When a neutral Bi vacancy in hexagonal Ca$_{5}$Bi$_{3}$ (space group P6$_{3}$/mcm) (32-atom cell) is calculated with r2SCAN+SOC, the density of states within about 0.4 eV of the Fermi energy is 0.332 states/eV per atom. We ran MVS on a (100)-oriented surface of monoclinic PdAu$_{4}$In (space group C2/m) (17.4 Å film) and found that its density of states within about 0.2 eV of the Fermi energy is 0.340 states/eV per atom.